A neutral vacant N site (site 2 of 3) in Hf6Ta2C5N3 in Pm, No. 6 (32-atom host supercell) was studied in DFT (r2SCAN), where its average DOS within approximately ±0.4 eV of the Fermi level equals 0.263 states/eV per atom. The (100) face of V5Au in Cmmm, No. 65 (film thickness 6.5 Å) was studied in DFT (PBEsol), where its electron work function equals 4.89 eV. Within DFT (r2SCAN), Sn4Si12C4Ge11P in Cm, No. 8 is found to have an average DOS within approximately ±0.4 eV of the Fermi level of 0.099 states/eV per atom. Within r2SCAN+D3(BJ), Na incorporated on the Sr sublattice in SrCa2ZnN in Pmmm, No. 47 (1 in every 6 substituted) is found to have an average DOS within approximately ±0.4 eV of the Fermi level of 0.633 states/eV per atom. MgAg2TiS4 in I-4, No. 82 was studied in DFT (r2SCAN), where its calculated E_gap equals 1.59 eV. The (11-20) face of NiPtO3 in R-3, No. 148 (film thickness 10.3 Å) was studied in HISS (remark: not the ground state), where its largest atomic spin magnetic moment equals 1.750 μ_B. The (100) face of KMnCl3 in P4/mbm, No. 127 (film thickness 3.4 Å) was studied in DFT (r2SCAN) (remark: not the ground state), where its total magnetic moment per atom equals 1.00 μ_B/atom. Within DFT (LDA), antiperovskite Sr3NSb is found to have a G_Hill of 44.83 GPa, a Hill-averaged Young's modulus of 106.5 GPa, an elastic stiffness c11 of 123.7 GPa, an elastic stiffness c12 of 23.42 GPa, an elastic stiffness c44 of 41.59 GPa and an isotropic Poisson ratio (VRH) of 0.188.